1. Na2Te4O9 in P-1: r²SCAN Pugh's ratio B/G 1.75, longitudinal sound velocity 3.31 km/s, vt 1.88 km/s, mean sound velocity vm 2.09 km/s, Debye temperature (ΘD) 249 K, minimum lattice thermal conductivity 0.63 W/mK
2. SrCu2O2 in I41/amd: r²SCAN Pugh's ratio B/G 2.83, longitudinal sound velocity 4.67 km/s, vt 2.29 km/s, mean sound velocity vm 2.57 km/s, Debye temperature (ΘD) 313 K, minimum lattice thermal conductivity 0.86 W/mK